When N on B's site next to interstitial H in h-BN (space group P63/mmc) (at the measured lattice, charge 0, spin 1/2, about Cs symmetry, nucleus: B with 3 N at 1.44 to 1.45 Å, 3.06 Å from the atom with the most spin, mean of 2 alike) is calculated with r2SCAN on HSE06 geometries, the quadrupole coupling eQVzz/h of ¹¹B is 3.75 MHz and the net spin on the atom (in its Voronoi cell) is 0.000 electrons.